Computed values

DFT-HSE06 run on Ba3P6O6N8 (P-3) finished: net spin moment = 0.00 μB per atom
DFT-HSE06 run on Tl2CdSnTe4 (I-42m) finished: calculated Eg (direct) = 0.91 eV, calculated band gap with SOC = 0.68 eV
DFT-HSE06 run on ZnGaAlO4 (Imma) finished: net spin moment = 0.00 μB per atom
DFT-r2SCAN run on face-centered cubic Th finished: theoretical density = 12.00 g/cc, atomization energy per atom = 5.92 eV/atom, N(EF) = 1.157 per eV per atom [observed: density 11.72 g/cm³ (α, face-centred cubic, 298 K), cohesive energy 5.93 eV per atom]
r2SCAN+rVV10 run on CsCl-type CaHg (Pm-3m), (110) surface finished: WF = 3.26 eV
DFT-r2SCAN run on Y20Si11Sb (Amm2) finished: V/N = 25.0 Å³/atom
DFT-HSE06 run on InSiO3 (P-31m) finished: net spin moment = 0.00 μB per atom
r2SCAN+U run on Sr2CoTaO6 (Fm-3m) finished: theoretical density = 7.23 g/cc
DFT-r2SCAN run on KAlTe2 (I4/mcm) finished: formation enthalpy = -0.96 eV/atom
DFT-r2SCAN run on ordered Mg0.5Hg0.5Te (R3m) finished: formation enthalpy = -0.62 eV/atom
r2SCAN+U run on Y16Mo15O44(AsO4) (P-1), (1-10) facet finished: specific surface energy = 1.50 J m⁻²
r2SCAN+rVV10 run on rock-salt YAs, no spin finished: formation enthalpy = -1.83 eV/atom [observed: YAs (NaCl structure, Fm-3m): formation enthalpy -77.4 kcal/mol, or -1.68 eV/atom]
DFT-HSE06 run on BiTa3O9 (P21/m) finished: formation enthalpy = -2.62 eV/atom
DFT-r2SCAN run on Ca8C (Fm-3m) finished: formation enthalpy = 0.04 eV/atom
r2SCANh run on Ag7Cd4CrSi4S16 (P1) finished: V/N = 22.1 Å³/atom
DFT-r2SCAN run on face-centered cubic Li finished: net spin moment = 0.00 μB per atom
DFT-r2SCAN run on TiVI6 (R3), (01-15) surface (remark: may be polar) finished: specific surface energy = 0.11 J m⁻²
DFT-r2SCAN run on Dy2Pd2Ge3 (Cmcm) (remark: 4f moments left out) finished: net spin moment = 0.00 μB per atom
DFT-r2SCAN run on CaSiTeO6 (P312), neutral oxygen vacancy, O-rich finished: ΔEf = 3.18 eV
DFT-r2SCAN run on La3Pd3Al (170) (Cmcm) finished: WF = 2.95 eV
QSGW run on ordered Hg0.4Cd0.4Zn0.2Se (I-4m2) finished: minimum direct band gap (QSGW) = 1.22 eV
DFT-HSE06 run on Ba2SnTe3 (C2/c) finished: calculated Eg (direct) = 2.27 eV
DFT-r2SCAN run on Ca3Pd6Sn5 (Pmmn) finished: calculated band gap = 0.00 eV
DFT-r2SCAN run on Mg5ZrPd6 (Immm) finished: formation enthalpy = -0.71 eV/atom